When CdSr$_2$BaGe$_4$Si (Cm) is calculated with PET-MAD-S 1.6 (machine-learned potential), the formation enthalpy is -0.48 eV atom⁻¹.
When MoSeTe (Cm) is calculated with rev-vdW-DF2, the formation enthalpy is -0.45 eV atom⁻¹.
We ran WC on ZnMg$_2$O$_3$ (Immm) (remark: doubtful: it includes the strain energy of another functional's geometry) and found that its formation enthalpy is -2.41 eV atom⁻¹.
When SnAg$_2$BaSe$_4$ (I222) is calculated with PET-OMat-S (machine-learned potential), the formation enthalpy is -0.74 eV atom⁻¹.